Task: estimate the r2SCAN+rVV10 result for rock salt Zn0.67Mg0.33O with S on 8.33% of the anion sites (σ = 0, single SQS configuration, Zn32Mg16O44S4).
Answer: mean Bader charge on Zn atoms 1.28 e, mean Bader charge on Mg atoms 1.75 e, mean Bader charge on O atoms -1.47 e and mean Bader charge on S atoms -1.05 e